1. La4Mg3O9 in Cc, no. 9: r2SCAN meta-GGA r2SCAN electronic dielectric constant 4.12
2. Pt5Cd in P4/mmm, no. 123: r2SCAN meta-GGA ρ 19.01 g/cm3, E_coh 5.03 eV per atom, density of states at the Fermi energy 0.989 per eV per atom
3. TlY3N2 in P63/mmc, no. 194: r2SCAN meta-GGA ρ 7.29 g/cm3, energy above the convex hull of competing phases 24 meV per atom, E_coh 5.45 eV per atom, density of states at the Fermi energy 0.30 per eV per atom
4. TiIrSi in Pnma, no. 62, isolated Ge solute atom: r2SCAN meta-GGA enthalpy of solution of Ge -0.43 eV, solution enthalpy ΔH_sol of Ge at the solid solubility limit 0.02 eV, V(cell with one Ge solute) − V(pristine cell) 2.4 Å3